Relaxed structures from a DFT study of interstitial H near the interface of SiO2 on Si(001) (model 2)

They can include metastable forms and reference structures, such as a clean host or a free molecule. Learned potentials proposed many of the starting structures, and made any amorphous part.

A periodic cell (H7O84Si167, charge -1), relaxed in r2SCAN:
258
Lattice="12.1738 0 0 0 12.1738 0 0.0833 -0.0539 29.9199" pbc="T T T"
H 12.122 8.171 0.043
Si 9.07 6.949 0.205
Si 7.023 10.743 0.532
Si 4.11 5.245 0.669
O 7.852 7.929 0.661
Si 0.941 0.401 0.806
O 8.608 5.569 0.916
H 3.533 1.231 1.112
Si 10.059 3.004 1.077
O 3.871 6.799 1.053
Si 11.167 7.753 1.085
O 2.051 11.418 1.138
Si 4.918 1.759 1.217
Si 0.023 4.094 1.212
Si 10.912 11.638 1.247
Si 7.318 8.842 1.938
O 2.993 9.099 1.877
Si 6.15 0.05 2.209
Si 8.737 4.588 2.224
Si 1.137 2.331 2.286
Si 4.74 3.756 2.369
Si 3.546 7.65 2.411
Si 9.924 1.146 2.47
Si 12.059 6.066 2.456
Si 10.999 9.653 2.458
Si 2.519 10.562 2.453
Si 6.743 4.275 3.531
Si 5.592 8.002 3.505
Si 7.934 0.661 3.63
Si 9.036 9.19 3.615
Si 4.357 11.495 3.615
Si 2.958 3.002 3.675
Si 1.8 6.676 3.698
Si 10.276 5.459 3.813
Si 0.641 10.221 3.822
Si 11.65 1.811 3.864
Si 6.137 6.13 4.895
Si 3.681 1.163 4.974
Si 7.314 2.479 4.985
Si 2.396 4.839 5.045
Si 9.644 7.352 5.039
Si 4.945 9.715 5.018
Si 8.497 10.996 5.014
Si 10.977 3.656 5.149
Si 0.054 12.107 5.121
Si 1.227 8.43 5.164
Si 5.492 1.832 6.347
Si 4.296 5.482 6.302
Si 1.897 0.564 6.416
Si 9.118 3.038 6.42
Si 7.865 6.709 6.404
Si 11.506 7.89 6.43
Si 3.107 9.095 6.403
Si 6.712 10.363 6.406
Si 10.343 11.542 6.398
Si 0.621 4.273 6.479
Si 6.099 0.015 7.739
Si 4.89 3.665 7.711
Si 3.684 7.272 7.743
Si 9.749 1.198 7.754
Si 1.256 2.404 7.766
Si 8.51 4.878 7.763
Si 12.148 6.091 7.814
Si 7.293 8.537 7.772
Si 10.946 9.733 7.78
Si 2.486 10.922 7.775
Si 7.933 0.59 9.102
Si 11.591 1.789 9.115
Si 3.073 3.05 9.109
Si 6.697 4.254 9.121
Si 1.837 6.717 9.121
Si 5.472 7.918 9.125
Si 9.124 9.126 9.134
Si 0.625 10.337 9.121
Si 4.292 11.578 9.123
Si 10.328 5.467 9.156
Si 3.676 1.222 10.486
Si 7.304 2.392 10.456
Si 10.955 3.608 10.469
Si 2.445 4.88 10.46
Si 6.106 6.103 10.472
Si 9.743 7.321 10.501
Si 1.227 8.536 10.51
Si 4.865 9.752 10.484
Si 8.539 10.961 10.492
Si 0.033 12.151 10.51
Si 9.124 2.972 11.815
Si 0.606 4.261 11.802
Si 4.281 5.49 11.813
Si 7.919 6.73 11.849
Si 6.696 10.368 11.821
Si 1.865 0.606 11.875
Si 5.501 1.804 11.852
Si 11.561 7.934 11.879
Si 3.045 9.175 11.87
Si 10.376 11.535 11.877
Si 8.51 4.83 13.101
Si 9.737 1.171 13.233
Si 1.269 2.473 13.172
Si 4.913 3.665 13.163
Si 12.15 6.069 13.172
Si 3.667 7.314 13.163
Si 7.346 8.604 13.2
Si 6.037 12.124 13.235
Si 10.996 9.747 13.314
Si 2.448 10.973 13.312
Si 11.61 1.867 14.506
Si 3.104 3.112 14.513
Si 6.734 4.291 14.523
Si 10.275 5.423 14.484
Si 1.838 6.646 14.458
Si 5.521 7.945 14.496
Si 7.868 0.511 14.571
Si 9.136 9.179 14.67
Si 0.627 10.407 14.729
Si 4.275 11.507 14.731
Si 7.311 2.414 15.805
Si 6.373 6.223 15.834
Si 9.428 7.145 15.841
Si 3.639 1.292 15.909
Si 10.858 3.61 15.877
Si 2.457 4.895 15.873
Si 1.219 8.419 15.89
Si 12.144 0.177 16.027
Si 4.864 9.568 16.089
Si 8.479 10.977 16.137
O 7.903 6.69 16.427
Si 4.233 6.038 16.98
Si 11.543 7.469 17.03
Si 10.077 0.249 17.248
Si 5.503 1.973 17.17
Si 9.201 2.531 17.171
Si 1.781 1.015 17.309
Si 3.224 8.221 17.26
O 0.17 6.122 17.469
Si 6.74 9.961 17.523
Si 12.098 4.503 17.624
O 5.263 3.315 18.054
O 6.005 0.852 18.235
H 2.14 12.106 18.262
O 11.349 8.316 18.403
Si 1.451 3.058 18.55
O 8.886 3.226 18.65
Si 4.276 4.448 18.662
H 11.049 4.54 18.703
O 3.002 8.528 18.872
O 2.864 3.731 19.027
Si 6.001 11.611 19
O 8.875 7.799 19.313
Si 7.328 8.381 19.295
O 9.789 10.18 19.303
Si 10.439 11.657 19.429
O 6.288 7.13 19.474
Si 10.242 8.657 19.503
O 4.505 11.385 19.609
O 12.016 11.657 19.867
O 0.73 2.67 19.976
O 4.932 4.927 20.073
O 7.041 11.705 20.247
Si 8.878 3.15 20.265
Si 2.956 8.313 20.474
H 7.174 9.188 20.528
Si 5.414 6.363 20.619
O 9.624 0.104 20.689
O 7.866 1.976 20.723
O 2.288 0.004 20.831
O 10.373 2.84 20.796
O 1.467 7.87 20.937
O 10.984 8.553 20.926
O 8.299 4.475 21.018
O 4.099 7.26 20.965
Si 3.631 11.265 20.958
Si 8.085 0.421 21.088
Si 11.912 2.635 21.231
O 3.25 9.72 21.202
Si 0.709 12.047 21.193
Si 12.209 7.829 21.688
O 11.759 6.279 21.761
O 12.227 1.182 21.887
O 6.349 6.015 21.912
O 4.543 11.722 22.21
Si 7.352 4.795 22.306
O 0.645 10.85 22.258
O 12.227 3.745 22.353
H 7.891 0.172 22.519
O 6.551 3.453 22.767
Si 12.007 5.218 22.939
O 0.081 8.533 23.165
Si 12.211 10.114 23.538
O 8.241 5.225 23.603
O 1.163 5.712 23.697
Si 4.588 0.001 23.751
O 4.962 1.567 23.756
O 10.709 10.684 23.779
O 10.816 5.313 24.017
Si 6.107 2.64 24.092
O 3.13 11.895 24.404
Si 9.432 4.784 24.611
O 5.7 11.383 24.606
O 9.563 3.167 24.711
O 7.34 1.847 24.805
O 0.967 10.416 24.842
O 8.2 10.625 24.765
O 6.318 8.864 24.944
O 3.234 5.19 25.035
O 5.603 6.334 24.954
Si 9.726 11.073 25.003
O 5.485 3.714 25.121
O 9.672 0.519 25.191
Si 1.647 5.37 25.181
Si 6.717 10.38 25.334
Si 8.846 1.901 25.412
Si 4.745 5.079 25.511
Si 2.377 10.938 25.459
O 0.971 3.95 25.62
Si 6.048 7.585 25.874
O 3.325 9.686 25.856
O 9.215 5.436 26.083
O 1.262 6.603 26.169
O 10.299 10.174 26.22
O 2.91 2.406 26.568
O 7.384 7.228 26.711
O 0.446 1.531 26.817
Si 1.379 2.881 26.774
O 4.863 7.896 26.93
O 2.127 11.711 26.855
O 8.783 2.208 26.997
O 6.658 10.533 26.966
O 4.735 5.161 27.128
H 3.632 2.645 27.16
Si 8.284 6.011 27.273
Si 3.73 8.984 27.267
O 12.008 8.484 27.48
Si 1.084 7.413 27.563
Si 11.118 9.856 27.564
Si 0.9 0.202 27.661
O 7.312 4.801 27.767
O 2.418 8.282 27.9
O 11.998 11.188 27.856
O 5.429 2.912 28.079
O 1.154 3.665 28.154
Si 5.776 4.503 28.158
O 5.492 0.287 28.259
O 4.405 10.046 28.303
Si 5.822 10.859 28.346
O 9.288 0.138 28.483
Si 8.881 1.707 28.515
O 9.154 6.591 28.516
O 0.92 6.261 28.709
O 9.994 9.768 28.754
Si 5.862 1.665 29.036
O 1.288 0.716 29.151
O 7.459 1.806 29.272
Si 1.314 4.777 29.294
O 9.876 2.64 29.384
O 5.499 5.119 29.617
Si 9.39 11.082 29.576
O 2.886 4.723 29.746

A periodic cell (H7O84Si167, charge -1), relaxed in r2SCAN:
258
Lattice="12.1738 0 0 0 12.1738 0 0.0833 -0.0539 29.9199" pbc="T T T"
H 12.119 8.176 0.057
Si 9.063 6.944 0.199
Si 7.04 10.748 0.548
O 7.847 7.934 0.646
Si 4.099 5.237 0.664
Si 0.931 0.41 0.822
O 8.589 5.577 0.927
O 3.849 6.789 1.05
H 3.524 1.224 1.108
Si 10.05 3.005 1.08
Si 11.155 7.751 1.087
O 2.039 11.419 1.139
Si 4.91 1.752 1.213
Si 0.013 4.091 1.219
Si 10.909 11.644 1.261
Si 7.314 8.835 1.932
O 2.974 9.093 1.876
Si 6.141 0.048 2.213
Si 8.723 4.586 2.225
Si 1.123 2.332 2.3
Si 4.729 3.75 2.366
Si 3.529 7.643 2.406
Si 2.505 10.557 2.449
Si 9.909 1.149 2.476
Si 12.042 6.064 2.459
Si 10.984 9.651 2.461
Si 6.729 4.268 3.529
Si 5.578 7.995 3.495
Si 7.92 0.659 3.634
Si 9.022 9.182 3.616
Si 4.343 11.49 3.609
Si 2.948 3.001 3.676
Si 1.784 6.672 3.698
Si 10.26 5.454 3.815
Si 0.626 10.219 3.823
Si 11.633 1.811 3.872
Si 6.117 6.122 4.888
Si 3.663 1.157 4.969
Si 7.295 2.475 4.987
Si 2.379 4.835 5.045
Si 9.625 7.345 5.04
Si 4.926 9.707 5.008
Si 8.478 10.988 5.012
Si 0.033 12.102 5.123
Si 10.957 3.653 5.153
Si 1.209 8.426 5.163
Si 5.471 1.825 6.343
Si 4.277 5.477 6.301
Si 1.878 0.561 6.41
Si 9.097 3.033 6.422
Si 7.841 6.701 6.399
Si 11.487 7.885 6.428
Si 3.09 9.09 6.396
Si 6.689 10.356 6.399
Si 10.319 11.536 6.399
Si 0.602 4.27 6.478
Si 6.078 0.009 7.733
Si 4.864 3.654 7.707
Si 3.664 7.268 7.738
Si 9.721 1.191 7.757
Si 1.231 2.398 7.762
Si 8.484 4.871 7.759
Si 12.127 6.087 7.812
Si 7.262 8.527 7.764
Si 10.92 9.725 7.777
Si 2.466 10.917 7.766
Si 7.902 0.584 9.106
Si 11.566 1.778 9.111
Si 3.046 3.04 9.106
Si 6.668 4.243 9.114
Si 10.303 5.46 9.148
Si 1.817 6.714 9.115
Si 5.446 7.913 9.126
Si 9.089 9.119 9.122
Si 0.604 10.332 9.107
Si 4.271 11.573 9.113
Si 3.643 1.208 10.482
Si 7.269 2.389 10.463
Si 10.925 3.598 10.459
Si 2.42 4.873 10.452
Si 6.076 6.088 10.464
Si 9.707 7.314 10.484
Si 1.207 8.534 10.499
Si 4.847 9.757 10.48
Si 8.506 10.948 10.486
Si 12.178 12.134 10.502
Si 9.1 2.957 11.81
Si 0.581 4.25 11.785
Si 4.252 5.48 11.812
Si 7.887 6.714 11.835
Si 11.526 7.938 11.846
Si 6.667 10.373 11.83
Si 1.837 0.574 11.87
Si 5.455 1.798 11.856
Si 3.022 9.193 11.86
Si 10.347 11.506 11.862
Si 1.222 2.443 13.143
Si 8.482 4.819 13.092
Si 12.097 6.069 13.125
Si 3.666 7.339 13.128
Si 9.698 1.136 13.207
Si 4.876 3.657 13.179
Si 7.324 8.588 13.183
Si 6 12.136 13.248
Si 10.961 9.723 13.311
Si 2.402 10.953 13.345
Si 1.778 6.745 14.363
Si 11.58 1.792 14.464
Si 3.052 3.041 14.508
Si 6.721 4.253 14.528
Si 10.253 5.416 14.47
Si 5.498 7.967 14.491
Si 7.848 0.501 14.568
Si 9.101 9.146 14.656
Si 4.233 11.521 14.748
Si 0.57 10.366 14.765
Si 2.507 4.995 15.686
Si 7.395 2.417 15.835
Si 10.941 3.593 15.796
Si 6.334 6.208 15.793
Si 9.382 7.118 15.856
Si 1.135 8.36 15.95
Si 12.082 0.138 16.041
Si 3.617 1.291 15.99
Si 4.84 9.584 16.095
Si 8.459 10.949 16.087
O 7.845 6.66 16.414
Si 0.573 4.517 16.962
Si 4.203 6.058 16.998
Si 11.458 7.335 17.127
Si 10.019 0.172 17.248
Si 5.555 1.99 17.183
Si 9.342 2.526 17.187
Si 3.192 8.244 17.261
Si 1.722 0.934 17.376
Si 6.732 9.98 17.507
O 12.085 5.895 17.602
O 5.364 3.387 17.999
O 5.975 0.889 18.293
H 2.11 11.993 18.279
Si 1.45 3.054 18.528
O 11.323 8.199 18.479
O 9.113 3.305 18.642
Si 4.298 4.42 18.648
O 3.005 8.555 18.866
O 2.941 3.59 18.953
Si 6.049 11.623 19.014
O 9.983 10.345 19.22
Si 7.282 8.443 19.331
H 11.144 1.189 19.356
O 8.858 8.003 19.396
O 6.317 7.117 19.472
Si 10.271 8.821 19.532
Si 10.643 11.898 19.501
O 4.58 11.331 19.647
O 0.57 3.161 19.879
O 12.162 11.405 20.035
O 4.908 4.941 20.052
O 7.116 11.692 20.226
Si 8.914 3.183 20.25
Si 2.949 8.329 20.472
H 6.98 9.233 20.546
O 7.933 1.949 20.568
Si 5.413 6.37 20.611
O 2.412 0.048 20.847
O 9.682 0.02 20.833
O 8.207 4.484 20.938
O 4.1 7.273 20.938
O 1.46 7.877 20.904
O 10.331 2.987 20.994
O 10.993 8.661 20.966
Si 3.701 11.25 20.995
Si 8.153 0.424 21.075
Si 11.914 2.776 21.2
O 3.24 9.723 21.217
Si 0.833 12.076 21.23
O 0.218 1.322 21.703
Si 12.214 7.907 21.691
O 11.738 6.366 21.808
O 6.31 5.999 21.921
Si 7.328 4.775 22.275
O 4.609 11.652 22.268
O 0.12 3.817 22.38
H 7.831 0.297 22.503
O 0.825 11.103 22.508
O 6.551 3.415 22.732
Si 12.013 5.281 22.959
O 0.184 8.648 23.141
O 8.242 5.188 23.561
Si 0.116 10.199 23.609
O 1.148 5.801 23.738
Si 4.616 -0.018 23.794
O 4.961 1.555 23.766
O 10.761 10.712 23.817
O 10.808 5.33 24.027
Si 6.112 2.63 24.078
O 3.161 11.877 24.455
Si 9.425 4.776 24.592
O 9.575 3.163 24.718
O 5.736 11.408 24.679
O 7.344 1.853 24.806
O 8.229 10.604 24.78
O 3.246 5.198 25.005
O 5.616 6.342 24.97
O 6.315 8.873 24.973
O 0.983 10.404 24.981
Si 9.75 11.075 25.021
O 5.501 3.727 25.091
O 9.671 0.52 25.217
Si 1.664 5.397 25.192
Si 8.847 1.903 25.416
Si 6.75 10.379 25.368
Si 4.751 5.08 25.497
Si 2.412 10.944 25.533
O 0.985 3.972 25.617
Si 6.054 7.589 25.898
O 3.362 9.693 25.923
O 9.186 5.43 26.063
O 1.317 6.609 26.218
O 10.312 10.178 26.246
O 2.922 2.446 26.574
O 7.394 7.24 26.73
O 0.469 1.537 26.813
Si 1.385 2.9 26.769
O 2.183 11.739 26.924
O 8.774 2.213 27.004
O 4.877 7.877 26.97
O 6.704 10.514 27.005
O 4.723 5.139 27.116
H 3.637 2.662 27.183
Si 8.282 6.005 27.269
Si 3.757 8.974 27.324
O 12.035 8.493 27.508
Si 1.11 7.423 27.602
Si 11.145 9.866 27.578
Si 0.921 0.221 27.68
O 7.302 4.803 27.767
O 12.023 11.2 27.87
O 2.442 8.285 27.964
O 5.432 2.903 28.08
O 1.13 3.677 28.15
Si 5.767 4.497 28.151
O 5.511 0.276 28.266
O 4.448 10.026 28.359
Si 5.856 10.852 28.371
O 9.291 0.142 28.49
Si 8.879 1.71 28.518
O 9.162 6.568 28.515
O 0.921 6.269 28.745
O 10.022 9.775 28.774
Si 5.867 1.66 29.037
O 1.271 0.753 29.176
O 7.462 1.808 29.286
Si 1.305 4.773 29.3
O 9.876 2.642 29.387
O 5.485 5.115 29.61
Si 9.403 11.087 29.582
O 2.877 4.7 29.75

A periodic cell (H7O84Si167, charge -1), relaxed in r2SCAN:
258
Lattice="12.1738 0 0 0 12.1738 0 0.0833 -0.0539 29.9199" pbc="T T T"
H 12.134 8.195 0.047
Si 9.082 6.958 0.19
Si 7.05 10.759 0.538
O 7.867 7.945 0.642
Si 4.12 5.252 0.661
Si 0.95 0.424 0.819
O 8.616 5.585 0.91
O 3.868 6.803 1.045
H 3.542 1.238 1.106
Si 10.074 3.019 1.082
Si 11.176 7.765 1.08
O 2.057 11.432 1.131
Si 4.927 1.766 1.212
Si 0.038 4.104 1.216
Si 10.925 11.657 1.254
Si 7.333 8.848 1.928
O 2.996 9.108 1.87
Si 6.16 0.061 2.209
Si 8.746 4.602 2.218
Si 1.147 2.345 2.3
Si 4.749 3.764 2.364
Si 3.55 7.658 2.403
Si 2.524 10.572 2.444
Si 9.932 1.162 2.474
Si 12.067 6.078 2.453
Si 11.005 9.664 2.455
Si 6.752 4.283 3.525
Si 5.6 8.01 3.491
Si 7.941 0.672 3.63
Si 9.043 9.197 3.611
Si 4.362 11.504 3.608
Si 2.971 3.014 3.678
Si 1.807 6.686 3.696
Si 10.283 5.469 3.809
Si 0.647 10.232 3.819
Si 11.656 1.822 3.871
Si 6.141 6.138 4.885
Si 3.688 1.171 4.973
Si 7.319 2.489 4.984
Si 2.402 4.849 5.045
Si 9.649 7.358 5.035
Si 4.95 9.721 5.007
Si 8.502 11.002 5.009
Si 0.058 12.114 5.123
Si 10.979 3.667 5.151
Si 1.232 8.439 5.16
Si 5.498 1.84 6.346
Si 4.303 5.493 6.298
Si 1.903 0.571 6.415
Si 9.12 3.045 6.422
Si 7.867 6.713 6.396
Si 11.51 7.896 6.425
Si 3.114 9.101 6.395
Si 6.715 10.368 6.398
Si 10.343 11.55 6.398
Si 0.625 4.28 6.479
Si 6.109 0.021 7.734
Si 4.893 3.675 7.706
Si 3.688 7.28 7.74
Si 9.747 1.205 7.759
Si 1.257 2.408 7.766
Si 8.51 4.884 7.761
Si 12.15 6.098 7.811
Si 7.29 8.538 7.761
Si 10.944 9.737 7.773
Si 2.493 10.924 7.77
Si 7.933 0.592 9.113
Si 11.591 1.791 9.12
Si 3.077 3.058 9.102
Si 6.696 4.261 9.121
Si 1.838 6.728 9.115
Si 5.476 7.922 9.125
Si 9.118 9.125 9.12
Si 0.626 10.34 9.107
Si 4.305 11.576 9.114
Si 10.327 5.472 9.153
Si 3.677 1.221 10.466
Si 7.301 2.403 10.463
Si 10.957 3.616 10.47
Si 2.443 4.887 10.451
Si 6.103 6.106 10.478
Si 9.735 7.326 10.491
Si 1.223 8.545 10.503
Si 4.884 9.758 10.486
Si 8.543 10.95 10.49
Si 0.029 12.142 10.504
Si 1.874 0.594 11.848
Si 5.489 1.796 11.849
Si 9.128 2.974 11.817
Si 0.606 4.286 11.801
Si 4.267 5.503 11.812
Si 3.046 9.203 11.848
Si 6.717 10.357 11.842
Si 7.919 6.732 11.852
Si 11.547 7.941 11.865
Si 10.382 11.49 11.876
Si 1.257 2.462 13.124
Si 8.511 4.837 13.107
Si 3.633 7.346 13.135
Si 9.73 1.135 13.195
Si 4.892 3.659 13.153
Si 12.129 6.094 13.172
Si 7.37 8.591 13.236
Si 6.045 12.127 13.241
Si 11.014 9.721 13.349
Si 2.434 10.977 13.309
Si 11.613 1.802 14.436
Si 3.076 3.069 14.5
Si 6.723 4.264 14.503
Si 10.269 5.444 14.503
Si 1.756 6.857 14.45
Si 5.479 7.974 14.466
Si 7.888 0.5 14.569
Si 9.172 9.128 14.739
Si 4.271 11.517 14.715
Si 0.68 10.307 14.76
Si 2.502 5.03 15.659
Si 7.408 2.427 15.808
Si 10.956 3.578 15.789
Si 6.242 6.195 15.766
Si 12.195 0.119 15.949
Si 3.684 1.296 15.943
Si 9.308 7.075 15.944
Si 1.026 8.371 16.105
Si 4.831 9.582 16.082
Si 8.51 10.965 16.135
O 7.73 6.655 16.392
Si 0.606 4.474 16.933
Si 4.154 6.089 17.003
Si 10.152 0.226 17.18
Si 5.584 2.024 17.172
Si 9.339 2.501 17.174
Si 3.146 8.287 17.231
Si 1.815 0.883 17.315
Si 6.708 10.017 17.482
O 12.111 5.817 17.633
Si 10.59 6.394 17.805
O 5.342 3.417 17.979
H 9.738 5.26 18.232
H 2.202 11.92 18.191
O 6.064 0.969 18.314
Si 1.493 2.976 18.461
Si 4.268 4.438 18.636
O 9.013 3.077 18.697
O 3.042 8.588 18.867
O 10.434 10.004 18.896
O 2.928 3.58 18.982
Si 6.032 11.67 18.965
O 10.713 7.395 19.063
Si 10.671 11.564 19.28
O 6.322 7.122 19.491
Si 7.004 8.62 19.459
O 4.555 11.461 19.61
O 0.524 2.924 19.767
Si 10.137 8.691 19.779
O 12.193 11.797 19.835
O 4.881 4.948 20.049
O 8.543 8.549 20.016
O 7.119 11.622 20.174
Si 8.905 3.057 20.309
Si 2.974 8.377 20.464
H 6.224 9.334 20.494
O 9.713 11.96 20.539
Si 5.395 6.37 20.61
O 8.017 1.803 20.793
O 2.412 0.103 20.869
O 1.467 7.984 20.929
Si 8.233 0.223 21.035
O 10.371 2.872 20.95
O 8.218 4.385 20.951
O 4.092 7.288 20.957
Si 3.718 11.313 20.975
O 11.022 8.863 21.121
Si 0.827 0 21.194
Si 11.956 2.787 21.18
O 3.291 9.778 21.197
O 0.241 1.372 21.814
O 11.725 6.484 21.829
Si 0.074 8.009 21.755
O 6.324 5.982 21.898
O 0.164 3.942 22.227
O 4.642 11.718 22.237
Si 7.332 4.761 22.269
O 0.69 11.034 22.308
H 8.091 12.073 22.455
O 6.54 3.425 22.747
Si 12.028 5.352 22.924
O 0.241 8.679 23.236
O 8.262 5.197 23.535
Si 0.097 10.258 23.575
O 1.167 5.824 23.721
Si 4.639 0.012 23.775
O 4.967 1.584 23.785
O 10.742 10.76 23.787
O 10.828 5.313 23.991
Si 6.12 2.65 24.1
O 3.179 11.912 24.417
Si 9.438 4.792 24.578
O 9.581 3.18 24.716
O 5.749 11.419 24.652
O 7.358 1.861 24.805
O 8.24 10.628 24.785
O 0.972 10.575 24.91
O 3.256 5.213 25.005
O 5.623 6.358 24.956
O 6.333 8.889 24.95
Si 9.757 11.102 25.022
O 5.52 3.747 25.115
O 9.685 0.544 25.225
Si 1.672 5.413 25.181
Si 8.857 1.924 25.425
Si 6.758 10.394 25.358
Si 4.76 5.102 25.502
Si 2.416 11.009 25.507
O 0.987 3.987 25.593
Si 6.059 7.61 25.879
O 3.318 9.719 25.892
O 9.197 5.467 26.037
O 1.317 6.622 26.207
O 10.345 10.195 26.223
O 2.934 2.485 26.551
O 7.392 7.259 26.723
O 0.477 1.564 26.809
Si 1.393 2.926 26.756
O 4.867 7.917 26.927
O 2.206 11.791 26.906
O 8.784 2.242 27.008
O 6.704 10.531 26.991
O 4.738 5.175 27.12
H 3.639 2.668 27.181
Si 8.292 6.029 27.255
Si 3.747 9.009 27.291
O 12.045 8.509 27.492
Si 1.118 7.438 27.594
Si 11.163 9.886 27.569
Si 0.936 0.249 27.675
O 7.318 4.821 27.749
O 2.448 8.306 27.944
O 12.052 11.215 27.852
O 5.446 2.926 28.075
O 1.146 3.711 28.131
Si 5.785 4.518 28.148
O 5.531 0.301 28.254
O 4.441 10.064 28.32
Si 5.859 10.873 28.36
O 9.304 0.163 28.482
Si 8.895 1.732 28.522
O 9.174 6.591 28.5
O 0.938 6.289 28.74
O 10.034 9.8 28.755
Si 5.881 1.681 29.035
O 1.287 0.772 29.17
O 7.476 1.832 29.286
Si 1.326 4.792 29.297
O 9.896 2.66 29.387
O 5.51 5.133 29.609
Si 9.415 11.107 29.575
O 2.901 4.718 29.737
